Computed values

monoclinic hafnium(IV) oxide, Zr-C pair (ZrHf–CO), charge -1, spin 1/2, on the O site with 4 Hf at a mean 2.20 Å, about C1 symmetry, nucleus: O with 4 Hf at 2.13 to 2.28 Å, 2.66 Å from the atom with the most spin | r2SCAN on HSE06 geometries (remark: this charge is never the stable one; in a test radical the isotropic part was over 25% off the all-electron value) | isotropic hyperfine parameter a for ¹⁷O: -9.86 MHz | anisotropic ¹⁷O hyperfine coupling constant b (A∥ = a + 2b): -4.86 MHz